First-principles data

When the (100) GeSi2N4 surface (P21/m) (13.5 Å film) is calculated with LDA, the ionization potential is 7.4 eV. When W substituting for Mn in Ba3Mn2O8 (R-3m) (1 in 4) is calculated with GGA-PBEsol, the net spin moment of the cell is 7 μB and the largest spin moment on one atom is 1.989 μB. When Al3Sc4N7 (R-3m) is calculated with PET-OMat-S (machine-learned potential), the elastic constant C44 is 136.5 GPa and the Poisson's ratio (Hill average) is 0.226. We ran GGA-PBEsol on the (110) PdPtFe2 surface (Pmmm) (8.7 Å film) and found that its mean distance to the nearest neighbour is 2.596 Å, its distance between the film's outermost nuclei is 6.513 Å and its shortest distance between two atoms is 2.586 Å.